r2SCAN run on In-Ga-Zn oxide (amorphous, 1:2:1 metal atomic ratio), O atom (bonded to 1 In, 2 Ga and 1 Zn; to 1 In and 2 Ga without the defect; 3.65 Å from the defect) at interstitial H (charge -1; as a hydroxyl; nearest metals Zn at 2.3 Å, Ga at 2.4 Å, Zn at 2.9 Å, In at 2.9 Å and Ga at 3.0 Å) (remark: such values missed their lab check; a learned potential made the glass; metals trap two of the electrons, and in HSE06 such forms are almost never as stable as charge +1; includes a lasting rearrangement of the glass) finished: oxygen-17 quadrupolar coupling C_Q = -2.71 MHz, electric field gradient asymmetry parameter = 0.68
HSE06 run on F_O in amorphous In-Ga-Zn-O (In:Ga:Zn = 1:3:6), O site with Zn nearest neighbors at 1.93, 1.98, 2.00 and 2.11 Å before doping, EC − EF = 0, energies referred to ½F2 and ½O2 (remark: a learned potential made the glass; not checked against measurements; one site in one model) finished: E^f (q = +1) = -0.60 eV, E^f (q = -1) = 0.52 eV
scalar-relativistic PBE0 run on an isolated pair of neutral Mg and Tc atoms, lowest electronic state found, relative to the separate atoms (remark: not checked against measurements) finished: interaction energy at a separation of 1.8 Å = 3.118 eV, interaction energy at a separation of 2 Å = 1.075 eV, interaction energy at a separation of 2.2 Å = 0.233 eV, interaction energy at a separation of 2.4 Å = -0.403 eV
HSE06-D3//r2SCAN+rVV10 run on SiCl4 adsorbed on GaN(10-10), with one F on each top Ga and one H on each top N, coverage 1.01 per nm², intact (remark: not checked against measurements; at best metastable, as a reacted form is lower in r2SCAN+rVV10) finished: binding energy to the surface (negative if bound) = -0.57 eV
PBE0-D3(BJ)//ωB97X-D3(BJ) run on gaseous SnCl3(NHtBu), name: (tert-butylamido)trichlorotin (remark: not checked against measurements) finished: ionization energy without geometry relaxation = 9.17 eV, vertical electron affinity = 0.61 eV, EA_adiab = 1.95 eV, anion vertical electron detachment energy (VEDE) = 3.28 eV
r2SCAN+rVV10 with HSE06 band edges run on ordered In0.75Al0.25As (P-43m, cubic), germanium-for-arsenic substitution (GeAs), ordered phase of the alloy, optimal growth conditions for incorporation, chemical potentials of 0 eV (Ge) and -0.72 eV (As) relative to their elemental references (remark: not converged with the cell's size; not checked against measurements) finished: formation energy E_f of the defect with charge 0 for a Fermi level at the top of the valence band = 1.13 eV
r2SCAN on PBEsol geometries run on Mo (Im-3m, cubic), Hf solute substituting for Mo at the 71° mixed dislocation with Burgers vector 1/2⟨111⟩, 1/2⟨111⟩(110) slip system, dislocation line along ⟨111⟩, one defect every 8.1 Å along the dislocation (remark: this method missed its lab check in other metals) finished: Eb to the dislocation, positive if attractive = 0.65 eV
r2SCAN+rVV10 run on CoCp2 adsorbed on a free monolayer of h-BN, coverage 0.74 per nm², intact finished: total Bader charge summed over the adsorbate atoms, net of nuclear charge = 0.02 e, vacuum level shift ΔE_vac due to adsorption = -0.08 eV, size of the Hirshfeld-partitioned spin moment on the adsorbed species = 0.97 Bohr magnetons
scalar-relativistic LDA run on an isolated pair of neutral Pt atoms, lowest electronic state found, relative to the separate atoms (remark: not checked against measurements; lacks spin-orbit coupling, which matters here) finished: interaction energy at a separation of 1.2 Å = 123.7 eV, interaction energy at a separation of 1.3 Å = 77.05 eV, interaction energy at a separation of 1.4 Å = 46.21 eV, interaction energy at a separation of 1.5 Å = 26.70 eV, interaction energy at a separation of 1.6 Å = 14.31 eV, interaction energy at a separation of 1.8 Å = 1.533 eV
r2SCAN run on a-InGaZnO4, O atom (bonded to 3 Ga; 2.94 Å from the defect) at an O vacancy (charge +2; the missing O was bonded to 2 Ga and 1 Zn; nearest metals Ga at 2.3 Å, Zn at 2.6 Å, Ga at 3.0 Å, Ga at 3.4 Å and Zn at 3.4 Å) (remark: such values missed their lab check; a learned potential made the glass) finished: oxygen-17 quadrupolar coupling C_Q = 5.07 MHz, electric field gradient asymmetry parameter = 0.41
r2SCAN + T-matrix and Boltzmann transport run on AlN, sodium-for-aluminum substitution (NaAl), charge state -2, free-carrier scattering neglected, defect concentration 1 × 10²⁰ cm⁻³, directionally averaged (remark: this method missed its lab check on dopants that give free carriers; the defect's scattering is probably a little low) finished: κ_lat at 300 K with the defect modeled as a pure force-constant perturbation = 171 W/mK
ωB97M-V/C-PCM//B3LYP-D4 run on aqueous etch step in which H3PO4 cleaves the Si-O bond of Si(OH)2-O in the ring cluster Si(OH)2O(SiH2O)2 used to model strained SiO2, with 3 extra explicit water molecules and 1 M etchant, via an associative route (remark: this method missed its lab check) finished: Gibbs free energy of association of the separated reactants into the reactant complex at 25 °C = 16.0 kJ/mol, free energy of the Si–O bond-forming transition state TS1 relative to the isolated reactants at 25 °C = 68.8 kJ/mol, Gibbs free energy of the first intermediate (adduct) relative to the separated reactants at 25 °C = 49.2 kJ/mol, relative Gibbs energy of TS2 (hydrogen transfer, 25 °C, separated reactants as zero) = 57.3 kJ/mol, Gibbs free energy change from the separated reactants to the second intermediate, an adduct, at 25 °C = 46.6 kJ/mol, ΔG‡(TS3) relative to separated reactants (Si–O scission + 2 H transfers, 25 °C) = 81.7 kJ/mol
r2SCAN+rVV10 run on Hf0.5Zr0.5O2 in the polar orthorhombic Pca2_1 structure with La replacing 6.25% and Ge replacing 3.12% of the cations, charge-balanced by vacancies on 1.56% of the O sites, stress-free cell, one SQS of composition Zr15Hf14La2GeO63, uniform +P to -P reversal, polar ↔ spacer layers (remark: includes an atom's hop to another site) finished: volume per cation site at the transition state = 34.24 Å^3, calculated energy band gap (at the transition state) = 4.17 eV
DLPNO-CCSD(T)/CBS//B3LYP-D4 plus ωB97M-V/SMD solvation run on Si-H bond cleavage in SiH(SiH3)2-H (Si cluster model) by aqueous H3PO4, 1 M etchant, +3 explicit H2O, direct reaction, no adduct formed (remark: this method missed its lab check; the change with temperature is unreliable) finished: per-bond log10 TST rate (rate in s⁻¹) for 1 M etchant at T = 80 °C = -7.6, per-bond log10 TST rate (rate in s⁻¹) for 1 M etchant at T = 160 °C = -5.5
ωB97M-V//r2SCAN+rVV10 run on Si0.5Ge0.5(100) (2×1) reconstruction with one H on each atom of the dimers, etch step (*Ge)2(*GeH)SiF + HF(g) + H2O(g) → (*Ge)2SiF2 + *GeH2 + H2O(g) (HF breaking the Si-Ge dimer bond, with H2O as the proton's relay), four-coordinate silicon site, initial bond distances 1.61 Å to fluorine and 2.38, 2.39 and 2.45 Å to germanium, 1.22 nm² cell (remark: r2SCAN+rVV10 missed its lab check on barriers; a higher saddle may lie on the way; a lower path may exist; one random arrangement of the alloy; the saddle covers only a later part of the step; the saddle covers only part of the step) finished: ETS − E_products(ads) = 1.84 eV
RPBE on rescaled r2SCAN geometries run on CuAl2 (I4/mcm, tetragonal), self-supporting film (orientation (110), thickness 1.84 nm), ordered hydrogen adsorption at 4.9 atoms/nm² on the upper face of a slab of 17 atomic planes, each side ending in Al initially 1.35 Å from the Al plane beneath, conduction along [1-1-1] at 300 K (remark: not checked against measurements) finished: ballistic Landauer conductance per unit width at μ − EF = -0.2 eV = 17.0 G₀/nm, ballistic Landauer conductance per unit width at μ − EF = -0.1 eV = 16.6 G₀/nm, ballistic Landauer conductance per unit width at μ − EF = +0.1 eV = 16.2 G₀/nm, ballistic Landauer conductance per unit width at μ − EF = +0.2 eV = 15.1 G₀/nm